Relaxed structures from a DFT study of these cases:
- C on O's site with added H near the interface of amorphous SiO2 on amorphous InGaZnO4 (model 2)
- C on O's site near the interface of amorphous SiO2 on amorphous InGaZnO4 (model 2)

They can include metastable forms and reference structures, such as a clean host or a free molecule. Learned potentials proposed many of the starting structures, and made any amorphous part.

A periodic cell (CGa20HIn20O149Si35Zn20, charge +2, net moment 1 μB), relaxed in r2SCAN:
246
Lattice="11 0 0 0 11 0 0 0 26.7144" pbc="T T T"
In 8.363 5.724 0.048
In 0.019 9.023 0.094
Zn 9.009 1.187 0.234
O 6.978 1.428 0.168
O 3.531 9.05 0.165
O 7.235 3.919 0.544
Zn 10.73 3.515 0.605
O 6.713 6.874 0.755
Zn 5.869 0.123 0.914
O 6.795 9.45 0.914
Ga 2.555 10.512 1.115
O 9.725 10.58 1.063
Zn 2.674 7.554 1.236
O 9.763 7.863 1.356
Zn 2.345 2.55 1.7
O 3.952 6.219 1.696
O 4.237 0.044 1.804
O 9.553 2.407 1.808
O 1.452 9.177 1.831
O 1.016 4.077 2.013
O 9.074 5.339 2.079
O 1.621 0.846 2.183
Zn 10.712 6.536 2.337
In 8.45 9.199 2.295
Zn 10.576 0.731 2.479
In 7.9 3.436 2.582
In 5.72 6.63 2.588
O 1.484 6.83 2.949
O 3.462 3.292 3.026
In 2.824 5.237 3.183
O 6.604 2.027 3.398
O 7.458 7.629 3.471
Ga 4.594 10.246 3.46
O 9.018 10.824 3.525
O 6.764 5.06 3.649
Ga 1.622 8.581 3.641
O 3.537 8.755 3.723
In 0.067 3.587 3.786
Ga 8.501 5.978 3.827
O 6.412 10.192 3.764
Zn 4.805 2.397 4.008
O 0.143 1.602 4.244
Zn 1.93 0.827 4.287
O 9.155 4.045 4.397
O 4.448 6.239 4.42
O 10.066 6.724 4.437
O 3.884 0.608 4.491
Ga 7.3 0.702 4.484
O 0.894 9.998 4.635
O 1.532 4.635 5.082
Zn 6.907 8.656 5.135
Zn 10.056 10.982 5.193
Ga 5.748 5.139 5.331
Ga 3.728 7.707 5.439
O 4.591 3.625 5.625
O 1.794 7.768 5.551
O 8.652 1.287 5.656
O 5.053 9.003 5.962
O 8.419 9.531 6.027
Ga 2.77 3.611 6.111
In 0.256 6.309 6.116
O 6.2 0.957 6.223
O 2.345 1.793 6.24
O 6.666 6.736 6.154
In 9.043 3.234 6.396
O 7.068 4.231 6.398
In 4.322 0.054 6.497
Ga 1.11 9.444 6.471
O 10.983 10.945 6.931
O 3.96 6.665 7.018
O 9.582 5.276 7.121
Zn 6.117 2.72 7.228
Zn 7.848 0.413 7.327
Ga 7.777 5.794 7.323
O 2.699 9.897 7.253
Ga 0.895 1.464 7.395
O 10.88 2.984 7.413
Zn 5.55 7.717 7.491
O 10.905 8.315 7.492
Ga 9.088 8.841 7.565
O 2.774 4.101 7.878
O 8.021 2.286 8.117
O 1.055 6.089 8.223
Ga 2.957 5.938 8.345
O 8.321 7.379 8.369
O 4.439 0.635 8.555
Zn 0.024 4.466 8.651
O 8.345 10.121 8.741
Zn 3.332 2.498 8.838
O 5.399 3.088 8.976
O 5.409 8.73 9.034
O 1.672 1.393 9.069
O 7.2 5.274 9.063
In 3.55 9.731 9.153
Ga 0.662 7.793 9.267
O 2.57 7.777 9.546
Ga 8.569 2.703 9.805
O 4.17 5.766 9.778
Ga 8.73 6.172 9.838
Ga 5.661 4.663 9.892
Zn 9.777 10.629 9.992
O 9.958 1.538 10.123
O 0.375 9.518 10.117
O 9.473 4.38 10.157
In 6.985 8.974 10.305
In 5.281 1.379 10.394
O 10.411 6.984 10.407
Ga 0.699 1.987 10.487
O 3.673 2.651 10.813
O 1.033 3.815 10.79
O 3.472 10.609 11.028
O 7.332 2.162 11.103
Ga 3.743 7.098 11.088
O 7.911 7.171 11.167
O 6.049 10.656 11.296
O 8.657 9.82 11.487
Ga 2.732 3.932 11.626
O 5.939 4.769 11.717
In 1.567 10.134 11.706
O 5.344 7.891 11.832
Zn 10.543 4.604 11.866
O 0.888 1.105 12.073
O 3.033 5.696 12.214
In 9.664 8.112 12.153
O 2.745 8.281 12.244
In 7.547 0.416 12.498
Zn 6.897 3.404 12.673
In 4.404 9.671 12.726
In 6.73 6.424 12.756
Zn 1.619 7.017 13.128
C 10.882 6.083 13.163
O 0.301 9.023 13.259
O 2.577 3.421 13.387
O 6.16 1.874 13.524
O 10.316 3.412 13.614
O 8.078 4.716 13.56
O 8.989 0.679 13.839
O 8.315 7.546 13.777
O 2.422 10.483 13.752
In 0.975 2.069 13.881
H 10.416 6.156 14.145
O 5.648 10.489 14.139
In 3.523 5.015 14.262
O 5.313 6.188 14.358
Si 1.139 9.826 14.461
Si 9.136 4.014 14.606
Si 5.602 0.985 14.778
O 0.176 0.04 14.979
O 2.25 6.475 15.06
Si 9.533 10.962 15.147
O 4.129 1.484 15.238
Si 8.247 8.06 15.327
O 9.023 9.456 15.332
O 8.243 2.951 15.421
O 4.086 8.219 15.584
O 1.643 2.474 15.716
Si 5.344 7.195 15.668
O 6.667 8.085 15.695
O 1.471 8.867 15.7
O 9.841 4.899 15.796
Si 2.582 7.749 16.038
O 6.576 1.095 16.079
O 3.902 3.945 16.148
Si 3.159 2.384 16.155
O 9.184 0.751 16.5
Si 7.964 1.804 16.525
O 8.93 7.162 16.455
O 5.141 6.175 16.907
Si 9.394 5.766 17.111
Si 4.665 4.719 17.427
O 2.599 7.52 17.615
O 3.153 1.93 17.685
O 5.903 3.838 17.886
O 8.192 5.043 17.905
O 7.977 2.392 18.021
O 10.54 6.104 18.191
O 0.739 0.767 18.425
Si 7.387 3.796 18.543
O 3.628 4.851 18.626
Si 2.009 1.753 18.812
Si 2.586 7.913 19.192
O 1.397 3.175 19.274
O 9.857 9.758 19.283
O 2.994 9.449 19.457
Si 10.851 0.032 19.585
Si 10.861 6.526 19.737
O 1.126 7.523 19.733
O 2.886 1.067 19.991
O 3.643 7.035 20.02
O 7.38 3.834 20.149
Si 3.807 5.444 20.14
O 9.927 1.118 20.38
O 0.155 5.143 20.545
O 9.699 7.407 20.463
Si 2.557 10.585 20.54
Si 9.294 8.97 20.635
O 0.96 10.48 20.642
Si 1.279 3.976 20.678
O 5.282 5.233 20.682
O 2.688 4.708 21.032
O 7.703 9.025 21.001
Si 6.5 4.452 21.369
Si 9.399 0.574 21.823
O 1.007 2.853 21.81
O 7.777 0.521 21.934
O 9.826 9.96 21.87
O 3.187 10.453 21.994
O 7.359 5.494 22.225
Si 7.24 9.996 22.248
O 5.86 3.276 22.27
O 5.649 9.867 22.338
O 10.048 1.505 22.97
Si 4.397 10.605 23.027
Si 0.471 2.253 23.198
O 4.857 1.11 23.376
O 9.613 4.956 23.406
O 8.866 7.387 23.405
Si 8.266 5.87 23.505
Si 5.292 2.634 23.616
O 7.824 9.7 23.746
O 1.39 1.203 24.053
O 3.939 3.364 24.202
O 0.483 3.469 24.256
O 0.925 6.008 24.299
Si 8.868 8.655 24.411
O 3.898 9.925 24.402
Si 10.774 4.881 24.5
O 6.442 2.803 24.765
O 3.201 7.352 24.829
O 7.523 5.614 24.892
O 10.281 9.22 24.903
Si 2.043 6.372 25.408
Si 4 8.658 25.382
O 5.579 8.301 25.469
Si 1.198 1.257 25.671
Si 3.452 3.523 25.729
O 8.172 8.134 25.819
O 2.738 4.957 25.94
O 10.22 4.902 26.053
O 10.776 1.818 26.218
O 2.369 2.356 26.283
O 1.516 10.8 26.299
Si 6.349 2.885 26.379
O 1.291 7.145 26.621
Si 6.739 8.216 26.554
O 4.747 3.167 26.693

A periodic cell (CGa20HIn20O149Si35Zn20, charge +2, net moment 1 μB), relaxed in r2SCAN:
246
Lattice="11 0 0 0 11 0 0 0 26.7144" pbc="T T T"
In 8.419 5.795 0.08
In 0.014 9.027 0.053
Zn 9.044 1.16 0.234
O 7.016 1.459 0.179
O 3.548 9.049 0.151
O 7.266 3.959 0.542
Zn 10.761 3.514 0.586
O 6.717 6.904 0.741
Zn 5.905 0.16 0.939
O 6.812 9.477 0.906
O 9.758 10.542 0.994
Ga 2.565 10.51 1.093
Zn 2.693 7.564 1.233
O 9.751 7.802 1.287
Zn 2.382 2.54 1.714
O 3.971 6.234 1.71
O 4.248 0.049 1.781
O 9.597 2.426 1.826
O 1.462 9.167 1.811
O 1.056 4.085 1.994
O 9.1 5.333 2.101
O 1.639 0.839 2.154
In 8.506 9.218 2.248
Zn 10.734 6.548 2.321
Zn 10.591 0.703 2.428
In 7.915 3.449 2.569
In 5.743 6.658 2.589
O 1.488 6.825 2.973
O 3.476 3.287 3.063
In 2.834 5.233 3.17
O 6.629 2.012 3.351
Ga 4.579 10.25 3.44
O 7.483 7.644 3.462
O 8.952 10.793 3.545
Ga 1.635 8.588 3.622
In 0.038 3.567 3.717
O 6.776 5.076 3.656
O 3.542 8.743 3.709
Ga 8.519 5.995 3.83
O 6.373 10.18 3.773
Zn 4.852 2.381 4.002
Zn 1.936 0.815 4.217
O 0.184 1.625 4.272
Ga 7.386 0.664 4.385
O 9.168 4.072 4.409
O 4.459 6.24 4.442
O 3.868 0.62 4.462
O 10.066 6.77 4.456
O 0.938 10 4.62
Zn 10.105 0.092 5.131
O 1.534 4.616 5.074
Zn 6.904 8.684 5.115
Ga 5.774 5.158 5.334
Ga 3.724 7.706 5.437
O 8.631 1.33 5.638
O 4.626 3.622 5.632
O 1.799 7.768 5.579
O 5.02 9.007 5.963
Ga 2.786 3.57 6.053
In 0.291 6.273 6.069
O 6.158 0.972 6.205
O 6.693 6.789 6.175
O 8.294 9.557 6.177
O 2.373 1.77 6.291
In 9.04 3.225 6.397
O 7.092 4.277 6.423
In 4.303 0.069 6.462
Ga 1.117 9.467 6.455
O 10.963 10.934 6.922
O 9.614 5.265 7.119
O 3.97 6.672 7.052
Zn 7.812 0.369 7.242
Zn 6.099 2.728 7.16
Ga 7.82 5.846 7.311
O 2.694 9.928 7.27
Ga 0.868 1.453 7.375
O 10.844 2.963 7.501
Zn 5.543 7.762 7.482
O 10.935 8.367 7.555
Ga 9.117 8.874 7.624
O 2.768 4.048 7.836
O 7.961 2.235 8.111
O 1.092 6.117 8.227
Ga 2.955 5.837 8.28
O 8.514 7.337 8.442
O 4.427 0.711 8.556
Zn 10.954 4.519 8.673
Zn 3.263 2.439 8.793
O 8.316 10.119 8.825
O 5.418 3.175 8.928
O 7.027 5.473 9.028
O 5.38 8.81 9.008
O 1.63 1.3 9.072
In 3.54 9.85 9.167
Ga 0.66 7.807 9.251
O 2.492 7.985 9.674
Ga 8.525 2.685 9.767
Ga 5.554 4.744 9.844
O 4.003 5.784 9.849
Ga 8.589 6.11 9.9
O 9.325 4.363 10.136
Zn 9.684 10.642 10.111
O 9.893 1.527 10.15
In 6.962 9.097 10.247
In 5.328 1.528 10.312
Ga 0.648 1.961 10.445
O 10.641 6.606 10.413
O 0.074 9.306 10.362
O 3.684 2.763 10.75
O 0.98 3.774 10.757
O 7.308 2.226 11.14
Ga 3.524 7.22 11.105
O 3.298 10.696 11.051
O 7.89 7.279 11.165
O 5.94 10.763 11.26
Ga 2.688 4.023 11.539
O 8.5 9.883 11.644
O 5.994 4.877 11.679
O 5.176 8.054 11.726
In 1.44 10.087 11.745
C 10.713 6.474 11.807
O 0.763 1.056 12.029
Zn 10.59 4.5 12.029
O 2.836 5.799 12.213
In 9.533 8.263 12.414
O 2.693 8.412 12.415
In 7.402 0.494 12.55
Zn 6.896 3.519 12.639
In 6.422 6.671 12.595
In 4.325 9.856 12.675
Zn 1.321 7.16 13.079
O 2.635 3.45 13.3
O 0.319 9.068 13.453
O 6.145 2.064 13.569
O 10.505 3.337 13.675
In 1.226 1.925 13.822
O 8.231 4.514 13.883
H 8.297 5.509 13.898
O 8.151 7.122 13.867
O 2.235 10.803 13.889
O 8.77 0.599 13.984
O 5.584 10.664 14.093
In 3.316 5.12 14.257
O 5.188 6.235 14.313
Si 1.062 9.969 14.62
Si 5.541 1.154 14.776
Si 9.459 3.81 14.825
O 2.018 6.605 14.994
O 9.008 9.191 15.072
O 10.973 0.045 15.158
O 4.053 1.604 15.204
Si 9.354 10.784 15.205
Si 8.128 7.87 15.342
Si 5.255 7.224 15.642
O 6.564 8.15 15.634
O 3.987 8.218 15.582
O 1.622 2.631 15.665
O 8.702 2.712 15.693
O 10.046 4.93 15.846
O 1.489 9.04 15.85
Si 2.476 7.794 16.049
O 6.474 1.296 16.087
O 3.882 4.049 16.143
Si 3.12 2.509 16.158
O 8.716 7.004 16.537
O 8.822 0.28 16.642
Si 7.948 1.636 16.653
O 5.164 6.222 16.897
Si 9.468 5.713 17.172
Si 4.724 4.754 17.417
O 2.539 7.457 17.608
O 3.121 1.997 17.661
O 6.011 3.894 17.785
O 8.421 4.808 17.975
O 7.903 2.216 18.146
O 10.58 6.235 18.199
O 0.724 0.818 18.411
Si 7.422 3.695 18.579
O 3.729 4.824 18.651
Si 1.999 1.794 18.808
Si 2.599 7.919 19.177
O 1.401 3.216 19.278
O 9.87 9.786 19.277
O 3.006 9.464 19.396
Si 10.859 0.061 19.582
Si 10.885 6.579 19.774
O 1.169 7.547 19.801
O 2.903 1.084 19.947
O 3.698 7.056 19.962
O 7.327 3.793 20.168
Si 3.843 5.469 20.15
O 9.947 1.153 20.379
O 0.144 5.168 20.538
O 9.718 7.451 20.485
Si 2.583 10.598 20.497
Si 9.308 9.014 20.641
O 0.987 10.5 20.609
Si 1.283 4.016 20.686
O 5.294 5.271 20.75
O 2.684 4.771 21.017
O 7.719 9.072 20.994
Si 6.489 4.431 21.407
Si 9.414 0.614 21.825
O 1.03 2.89 21.814
O 7.792 0.56 21.928
O 9.853 10.005 21.86
O 3.227 10.465 21.941
O 5.83 3.249 22.275
O 7.384 5.439 22.255
O 5.672 9.886 22.343
Si 7.259 10.033 22.253
O 10.067 1.546 22.965
Si 4.402 10.603 23.021
Si 0.495 2.282 23.206
O 4.852 1.1 23.411
O 9.654 4.992 23.41
O 8.815 7.403 23.368
Si 8.284 5.87 23.524
Si 5.291 2.625 23.642
O 7.867 9.744 23.737
O 1.413 1.223 24.043
O 3.946 3.368 24.218
O 0.507 3.489 24.266
O 0.968 6.016 24.294
Si 8.887 8.66 24.388
O 3.866 9.896 24.361
Si 10.805 4.906 24.511
O 6.455 2.813 24.77
O 3.248 7.328 24.833
O 10.331 9.155 24.838
O 7.573 5.619 24.923
Si 2.075 6.37 25.417
O 5.604 8.344 25.443
Si 4.016 8.656 25.37
Si 1.225 1.261 25.666
Si 3.474 3.525 25.75
O 8.182 8.168 25.8
O 2.755 4.954 25.962
O 10.255 4.927 26.061
O 10.804 1.825 26.209
O 2.399 2.351 26.288
O 1.544 10.797 26.267
Si 6.385 2.914 26.388
Si 6.752 8.25 26.543
O 1.319 7.147 26.619
O 4.777 3.182 26.705

A periodic cell (CGa20HIn20O149Si35Zn20, charge +2, net moment 1 μB), relaxed in r2SCAN:
246
Lattice="11 0 0 0 11 0 0 0 26.7144" pbc="T T T"
In 8.422 5.788 0.096
In 0.014 9.021 0.057
O 3.552 9.043 0.149
Zn 9.05 1.154 0.238
O 7.018 1.451 0.183
Zn 10.768 3.511 0.601
O 7.277 3.944 0.55
O 6.727 6.903 0.756
Zn 5.901 0.155 0.938
O 6.801 9.469 0.925
O 9.757 10.534 1.003
Ga 2.574 10.495 1.088
Zn 2.701 7.546 1.225
O 9.759 7.799 1.297
Zn 2.403 2.538 1.712
O 3.981 6.229 1.724
O 4.25 0.039 1.797
O 9.61 2.413 1.848
O 1.478 9.155 1.818
O 1.07 4.069 2.009
O 1.636 0.835 2.141
O 9.104 5.326 2.111
Zn 10.737 6.546 2.34
In 8.508 9.213 2.257
Zn 10.59 0.693 2.434
In 7.923 3.44 2.585
In 5.755 6.653 2.604
O 1.502 6.809 2.982
O 3.497 3.28 3.068
In 2.853 5.223 3.189
O 6.63 2.018 3.389
O 7.492 7.644 3.477
Ga 4.593 10.252 3.458
Ga 1.652 8.567 3.625
O 8.964 10.791 3.559
In 0.057 3.542 3.731
O 6.788 5.072 3.677
O 3.557 8.746 3.741
Ga 8.527 5.985 3.842
O 6.384 10.183 3.804
Zn 4.854 2.391 4.052
Zn 1.953 0.758 4.16
O 0.242 1.611 4.328
Ga 7.395 0.67 4.415
O 9.183 4.044 4.409
O 10.077 6.77 4.443
O 3.861 0.617 4.482
O 4.481 6.242 4.451
O 0.953 9.97 4.625
Zn 10.122 0.074 5.14
O 1.541 4.601 5.111
Zn 6.927 8.68 5.136
Ga 5.791 5.16 5.365
Ga 3.749 7.707 5.453
O 1.811 7.74 5.605
O 8.655 1.31 5.669
O 4.614 3.649 5.68
O 5.046 9.002 6.001
Ga 2.795 3.604 6.119
In 0.272 6.265 6.08
O 6.172 0.97 6.224
O 6.734 6.773 6.194
O 8.312 9.531 6.224
O 2.502 1.792 6.446
In 9.075 3.21 6.418
O 7.102 4.246 6.436
In 4.31 0.074 6.489
Ga 1.133 9.422 6.468
O 10.987 10.895 6.918
O 4.02 6.649 7.04
O 9.642 5.22 7.056
Zn 6.137 2.709 7.216
Zn 7.821 0.332 7.27
Ga 7.873 5.811 7.311
O 2.705 9.912 7.284
Ga 0.927 1.371 7.376
O 10.894 2.879 7.499
Zn 5.597 7.746 7.502
O 10.954 8.372 7.618
Ga 9.123 8.845 7.682
O 2.655 4.111 7.931
O 7.993 2.213 8.13
O 1.106 6.147 8.25
Ga 2.991 5.975 8.343
O 8.596 7.262 8.462
O 4.475 0.637 8.592
Zn 0.572 4.297 8.555
Zn 3.315 2.41 8.756
O 8.303 10.068 8.878
O 5.364 3.128 8.958
O 7.073 5.416 9.021
O 1.665 1.237 9.085
O 5.393 8.695 9.089
In 3.573 9.777 9.175
Ga 0.683 7.781 9.307
O 2.545 7.887 9.652
Ga 8.488 2.621 9.809
O 4.092 5.793 9.833
Ga 5.6 4.707 9.863
Ga 8.605 6.058 9.927
Zn 9.665 10.635 10.143
O 9.919 1.53 10.225
In 5.252 1.446 10.403
O 9.143 4.3 10.381
In 6.929 9.019 10.387
Ga 0.713 1.885 10.463
O 10.684 6.55 10.533
O 0.068 9.259 10.456
O 0.962 3.757 10.693
O 3.587 2.674 10.763
O 7.246 2.128 11.134
Ga 3.705 7.159 11.148
O 3.357 10.626 11.059
O 8.029 7.25 11.223
O 5.92 10.693 11.356
Ga 2.677 3.977 11.578
O 5.946 4.84 11.684
O 8.491 9.938 11.66
In 1.51 10.081 11.778
Zn 10.339 4.037 11.851
C 10.807 6.524 11.887
O 5.346 7.93 11.868
O 0.829 1.08 12.097
O 2.937 5.737 12.203
H 10.002 5.893 12.329
O 2.755 8.333 12.368
In 9.559 8.391 12.451
In 7.371 0.477 12.638
Zn 6.906 3.471 12.623
In 6.718 6.464 12.768
In 4.364 9.754 12.76
Zn 1.406 7.078 13.038
O 2.536 3.469 13.346
O 0.318 9.087 13.443
O 8.121 4.731 13.524
O 6.088 2.046 13.583
O 10.376 3.472 13.675
O 2.376 10.637 13.841
O 8.92 0.777 13.882
In 1.052 2.035 13.902
O 8.255 7.512 13.897
In 3.4 5.116 14.249
O 5.626 10.645 14.156
O 5.263 6.224 14.368
Si 9.165 4.105 14.629
Si 1.131 9.955 14.592
Si 5.539 1.141 14.822
O 2.068 6.598 14.971
O 0.114 0.15 15.056
Si 9.465 0.041 15.177
O 4.054 1.592 15.26
O 8.966 9.511 15.258
Si 8.165 8.126 15.409
O 8.334 3.041 15.502
O 4.001 8.236 15.548
O 1.603 2.619 15.73
O 9.823 5.122 15.723
Si 5.282 7.249 15.666
O 6.575 8.19 15.714
O 1.467 9.021 15.844
Si 2.495 7.795 16.028
O 6.516 1.266 16.112
Si 3.111 2.513 16.189
O 3.853 4.065 16.156
O 9.076 0.749 16.558
Si 7.94 1.891 16.572
O 8.832 7.302 16.596
O 5.114 6.265 16.933
Si 9.387 5.876 17.115
Si 4.655 4.801 17.441
O 2.565 7.478 17.593
O 3.131 2.026 17.7
O 5.919 3.928 17.844
O 8.229 5.082 17.901
O 7.959 2.452 18.073
O 10.565 6.175 18.168
O 0.733 0.825 18.421
Si 7.382 3.874 18.555
O 3.647 4.875 18.666
Si 1.996 1.808 18.832
Si 2.58 7.934 19.163
O 1.385 3.224 19.299
O 9.856 9.807 19.26
O 2.981 9.48 19.392
Si 10.852 0.074 19.58
Si 10.858 6.571 19.73
O 1.134 7.552 19.744
O 2.89 1.095 19.979
O 3.656 7.084 19.996
O 7.348 3.926 20.153
Si 3.795 5.495 20.174
O 9.939 1.161 20.382
O 9.691 7.454 20.434
O 0.117 5.182 20.535
Si 2.567 10.602 20.508
Si 9.292 9.016 20.613
O 0.97 10.505 20.617
Si 1.253 4.03 20.698
O 5.246 5.28 20.768
O 2.646 4.789 21.049
O 7.704 9.071 20.979
Si 6.478 4.482 21.409
Si 9.404 0.608 21.821
O 0.996 2.903 21.825
O 9.835 9.996 21.845
O 7.782 0.557 21.923
O 3.213 10.453 21.951
Si 7.252 10.028 22.241
O 5.867 3.263 22.268
O 7.343 5.495 22.284
O 5.664 9.881 22.335
O 10.056 1.525 22.976
Si 4.402 10.607 23.014
Si 0.475 2.277 23.212
O 4.859 1.109 23.383
O 9.626 4.984 23.428
O 8.835 7.407 23.39
Si 8.271 5.887 23.543
Si 5.31 2.629 23.627
O 7.857 9.741 23.729
O 1.408 1.226 24.046
O 3.965 3.37 24.209
O 0.482 3.479 24.279
O 0.953 6.008 24.296
Si 8.886 8.676 24.395
O 3.887 9.91 24.371
Si 10.788 4.9 24.519
O 6.466 2.805 24.769
O 3.236 7.338 24.819
O 10.325 9.185 24.847
O 7.563 5.64 24.947
Si 2.072 6.369 25.405
Si 4.019 8.656 25.366
O 5.603 8.326 25.453
Si 1.23 1.261 25.669
Si 3.484 3.527 25.739
O 8.183 8.191 25.812
O 2.764 4.957 25.948
O 10.253 4.922 26.076
O 10.812 1.82 26.229
O 2.408 2.353 26.284
O 1.552 10.795 26.268
Si 6.391 2.908 26.387
O 1.322 7.144 26.616
Si 6.752 8.246 26.552
O 4.784 3.183 26.7

A periodic cell (CGa20HIn20O149Si35Zn20, charge +2, net moment 1 μB), relaxed in r2SCAN:
246
Lattice="11 0 0 0 11 0 0 0 26.7144" pbc="T T T"
O 4.783 3.153 0.009
In 0.032 9.022 0.037
In 8.421 5.773 0.056
O 3.556 9.055 0.123
Zn 9.057 1.157 0.237
O 7.029 1.445 0.195
O 7.269 3.953 0.548
Zn 10.773 3.508 0.597
O 6.713 6.886 0.715
Zn 5.923 0.133 0.941
O 6.854 9.464 0.889
O 9.787 10.54 0.978
Ga 2.577 10.512 1.086
Zn 2.715 7.574 1.235
O 9.777 7.806 1.28
Zn 2.388 2.549 1.734
O 3.993 6.246 1.719
O 4.265 0.034 1.776
O 9.601 2.421 1.811
O 1.491 9.166 1.812
O 1.061 4.089 2.005
O 9.109 5.341 2.089
O 1.659 0.84 2.15
In 8.541 9.225 2.243
Zn 10.759 6.544 2.306
Zn 10.611 0.716 2.425
In 7.941 3.459 2.576
In 5.77 6.66 2.589
O 1.508 6.832 2.972
O 3.49 3.3 3.076
In 2.86 5.251 3.187
O 6.647 2.029 3.354
O 7.505 7.651 3.445
Ga 4.6 10.257 3.443
O 8.977 10.821 3.519
Ga 1.665 8.593 3.628
O 6.8 5.088 3.672
O 3.572 8.75 3.724
In 0.079 3.588 3.757
Ga 8.545 6.01 3.828
O 6.398 10.194 3.767
Zn 4.874 2.396 4.018
Zn 1.963 0.83 4.223
O 0.203 1.632 4.262
Ga 7.417 0.678 4.371
O 9.192 4.095 4.415
O 3.901 0.626 4.466
O 4.482 6.255 4.458
O 10.095 6.774 4.454
O 0.96 10.009 4.618
Zn 10.116 0.093 5.128
O 1.561 4.648 5.081
Zn 6.924 8.689 5.104
Ga 5.795 5.173 5.351
Ga 3.756 7.717 5.462
O 8.656 1.362 5.625
O 4.655 3.636 5.634
O 1.836 7.782 5.583
Ga 2.818 3.598 6.048
O 5.054 9.022 5.981
In 0.304 6.315 6.094
O 8.375 9.555 6.073
O 6.185 0.999 6.227
O 2.398 1.794 6.24
O 6.714 6.815 6.188
In 9.05 3.273 6.401
In 4.335 0.084 6.475
O 7.089 4.303 6.471
Ga 1.147 9.494 6.452
O -0.001 10.966 6.924
O 4.014 6.686 7.091
Zn 7.853 0.424 7.222
Zn 6.129 2.735 7.239
O 9.602 5.34 7.172
Ga 0.899 1.508 7.332
O 2.726 9.932 7.275
O 10.898 3.043 7.426
Ga 7.799 5.873 7.36
Zn 5.571 7.797 7.513
O 10.959 8.36 7.52
Ga 9.152 8.884 7.543
O 2.826 4.067 7.829
O 8.01 2.304 8.099
O 1.122 6.149 8.244
Ga 2.983 5.855 8.312
O 8.434 7.452 8.487
O 4.473 0.693 8.58
Zn 10.985 4.552 8.679
O 8.423 10.199 8.704
Zn 3.357 2.469 8.789
O 1.687 1.383 9.009
O 5.479 3.103 9.05
O 7.019 5.524 9.091
O 5.43 8.806 9.075
Ga 0.75 7.873 9.245
In 3.56 9.847 9.179
O 2.625 7.919 9.628
Ga 8.546 2.722 9.771
Ga 5.59 4.705 9.913
O 3.938 5.622 9.943
Ga 8.618 6.189 9.93
Zn 9.924 10.697 9.878
O 9.969 1.606 10.049
O 9.33 4.425 10.144
In 7.149 9.1 10.131
O 0.429 9.52 10.171
Ga 0.713 2.095 10.355
O 10.59 6.801 10.41
In 5.219 1.415 10.473
O 0.99 3.925 10.659
O 3.612 2.743 10.786
Ga 3.579 7.234 11.124
O 3.475 10.784 11.072
O 7.386 2.197 11.162
O 7.92 7.324 11.228
O 6.109 10.657 11.319
Ga 2.729 4.196 11.413
O 8.756 9.975 11.387
O 5.949 4.819 11.753
C 10.707 6.6 11.806
O 5.213 7.865 11.826
In 1.542 10.275 11.811
O 0.817 1.212 11.937
Zn 10.512 4.611 11.948
O 2.762 5.947 12.213
In 7.668 0.492 12.439
O 2.7 8.564 12.392
In 9.469 8.401 12.536
In 4.528 9.727 12.591
Zn 6.841 3.428 12.705
In 6.586 6.531 12.725
Zn 1.282 7.327 13.012
O 2.601 3.645 13.207
O 6.118 1.796 13.421
O 10.346 3.278 13.542
O 0.255 9.221 13.464
In 1.252 2.136 13.722
O 8.035 4.476 13.866
O 8.136 7.411 13.902
O 1.92 0.123 14.025
O 8.412 10.481 14.033
In 3.301 5.282 14.209
O 5.105 10.594 14.306
O 5.207 6.267 14.424
Si 9.183 3.657 14.613
Si 5.295 1.135 14.682
Si 0.857 10.136 14.705
O 1.952 6.732 14.94
O 3.882 1.905 14.985
O 10.648 10.991 15.357
O 8.581 2.466 15.524
Si 8.123 7.679 15.505
Si 9.141 10.39 15.458
O 1.497 3.047 15.593
O 3.971 8.273 15.596
Si 5.225 7.275 15.74
O 9.217 8.805 15.84
O 1.488 9.184 15.829
O 10.154 4.525 15.894
O 6.6 8.091 15.858
O 6.18 1.398 16.018
H 0.055 4.075 15.956
Si 2.432 7.906 16.001
Si 3.001 2.721 16.07
O 3.819 4.196 16.188
O 8.501 6.365 16.357
Si 7.679 1.552 16.569
O 8.386 0.12 16.66
O 5.004 6.352 17.04
Si 9.485 5.46 17.226
Si 4.754 4.815 17.427
O 2.959 1.975 17.469
O 6.176 4.093 17.542
O 2.423 7.494 17.55
O 7.686 2.113 18.073
O 10.571 6.232 18.101
O 8.684 4.48 18.172
O 0.646 0.821 18.363
Si 7.367 3.615 18.544
Si 1.946 1.776 18.71
O 3.938 4.626 18.779
Si 2.56 7.891 19.123
O 1.383 3.205 19.216
O 9.858 9.773 19.248
O 2.988 9.421 19.392
Si 10.827 0.06 19.56
Si 10.855 6.553 19.715
O 2.91 1.059 19.789
O 3.672 6.985 19.834
O 1.144 7.504 19.782
O 7.056 3.761 20.091
Si 3.837 5.434 20.198
O 9.907 1.138 20.365
O 0.074 5.121 20.447
O 9.674 7.424 20.398
Si 2.586 10.61 20.436
Si 1.232 3.986 20.636
Si 9.288 8.993 20.602
O 0.987 10.537 20.57
O 2.6 4.78 20.986
O 5.192 5.348 21.017
O 7.705 9.051 20.971
Si 6.417 4.404 21.443
Si 9.407 0.581 21.82
O 0.993 2.854 21.763
O 9.855 9.972 21.823
O 7.788 0.527 21.933
O 3.248 10.557 21.875
O 7.462 5.327 22.207
Si 7.249 9.999 22.244
O 5.821 3.182 22.297
O 5.66 9.862 22.326
O 10.073 1.507 22.956
Si 4.391 10.584 23
Si 0.5 2.254 23.184
O 8.811 7.362 23.326
O 9.71 4.977 23.386
O 4.866 1.048 23.479
Si 8.318 5.815 23.491
Si 5.294 2.582 23.678
O 7.872 9.695 23.716
O 1.42 1.201 24.028
O 3.951 3.338 24.235
O 0.542 3.468 24.234
O 1.006 5.992 24.302
O 3.807 9.817 24.284
Si 8.895 8.608 24.362
Si 10.842 4.883 24.506
O 6.463 2.792 24.79
O 10.338 9.102 24.814
O 7.6 5.561 24.886
O 3.297 7.27 24.858
Si 2.102 6.341 25.438
O 5.625 8.384 25.426
Si 4.025 8.636 25.352
Si 1.228 1.249 25.655
Si 3.481 3.496 25.768
O 8.191 8.11 25.773
O 2.762 4.921 25.993
O 10.271 4.903 26.047
O 10.81 1.825 26.19
O 2.405 2.323 26.289
O 1.542 10.784 26.26
Si 6.392 2.895 26.409
Si 6.768 8.238 26.528
O 1.341 7.137 26.623
